Computed values

Compound & Case & Functional & Remark & Transition-state energy relative to the separated reactants [eV] & ΔE‡ (from the adsorbed state) [eV] \\
\hline
amorphous SiO2 with 4.1 OH per nm² & reaction O-[C4H12NSi]* + Hf(MeCp)2Me(OMe) → O-Hf(MeCp)2(OMe)* + [C4H12NSi]Me (Hf(MeCp)2Me(OMe) = methoxo(methyl)bis(methylcyclopentadienyl)hafnium) at a full inhibitor layer of bis(dimethylamino)dimethylsilane (bound by SiMe2(NMe2)2 + H* → SiC4H12N* + C2H7N; 2.1 per nm²), less one molecule per cell,, 1.45 nm² cell & rev-vdW-DF2//r2SCAN+rVV10 & not checked against measurements; a higher saddle may lie on the way; from a constrained structure, not a true saddle; one patch of a glass that a learned potential made; the reference layer relaxed to a lower form; the slab has a lower form & 2.13 & 2.99 \\